{"compound": "low-density amorphous structure of InGaZnO4 at 4.75 grams per cubic centimetre", "system": "Ga atom (neighbours O at 1.83, 1.85 and 1.92 Å; H at 1.61 Å; nearest metal In at 2.90 Å; 1.61 Å from the defect) at interstitial H (charge -1; as H on metal; nearest metals Ga at 1.6 Å, In at 2.2 Å, Zn at 3.5 Å, Zn at 3.8 Å and In at 4.0 Å)", "method": "HSE06 ΔSCF on r²SCAN geometries", "remark": "not checked against measurements; a learned potential made the glass; usually not the lowest form at this charge; without the cell's charged background, about 0.2 eV higher per unit of positive charge", "Ga 2p core-level binding energy shift relative to the Ga average in the defect-free film [eV]": -0.03}